Calculated properties

Q: What does r²SCAN+rVV10 give for Li3SmCl6 (R3, rhombohedral)?
A: The bulk modulus B$_0$ is 30 GPa.

Task: estimate the r2SCAN result for the tetragonal ordered In$_2$Sn$_{0.125}$Ge$_{0.875}$Te$_4$ (100) surface (I$\bar{4}$) (remark: perhaps lowered by a distortion).
Answer: surface energy γ 0.25 J/m2

Q: What does HSE06 give for Ca3MgSe4 (P4/mmm)?
A: The calculated E$_{gap}$ is 2.95 eV.

Q: What does r2SCAN give for the rocksalt-derived Mg$_2$NbN$_3$ (10$\bar{1}$) surface (C2/m)?
A: The ionisation energy is 4.50 eV.

Task: estimate the r²SCAN+rVV10 result for rhombohedral K$_2$Pt$_3$SnSe$_6$ (R$\bar{3}$m).
Answer: formation energy from the elements -0.73 eV per atom

Q: What does r2SCAN give for the orthorhombic SrCaGe (001) surface (Pnma)?
A: The surface energy γ is 0.69 J/m2.

Task: estimate the r²SCAN+rVV10 result for the rhombohedral HgGa$_4$Sb$_4$Te (11$\bar{2}$0) surface (R3m).
Answer: semilocal electron affinity χ = E$_{vac}$ − E$_C$ 4.47 eV and semilocal ionisation potential IP = E$_{vac}$ − E$_V$ 4.67 eV

Task: estimate the r2SCAN result for the (40-1) surface of Lu2Co2P2N (C2/m).
Answer: surface energy γ 1.04 J/m2